Computed values

| Crystal | Symmetry | Functional | Result |
|---|---|---|---|
| Li3Mn4AgBi4 | P-4m2 | r²SCAN+rVV10 | largest atom-resolved magnetic moment 4.20 Bohr magnetons; saturation magnetization 0.00 T; energetic preference for ferromagnetism over the lowest-lying alternative ordering -259.3 meV per magnetic atom |
| V2Pt3 | I4/mmm | r²SCAN+D4 | largest atom-resolved magnetic moment 0.98 Bohr magnetons; saturation magnetization 0.00 T; abs(P(EF)) 0.0 % |
| LiCr2VO6 | R3 | PBE | largest atom-resolved magnetic moment 2.13 Bohr magnetons; saturation magnetization 0.00 T; energetic preference for ferromagnetism over the lowest-lying alternative ordering -10 meV per magnetic atom |
| PaPtSi | P6_3/mmc | r2SCAN | largest atom-resolved magnetic moment 0.29 Bohr magnetons; saturation magnetization 0.08 T; abs(P(EF)) 29 %; energetic preference for ferromagnetism over the lowest-lying alternative ordering 3.3 meV per magnetic atom |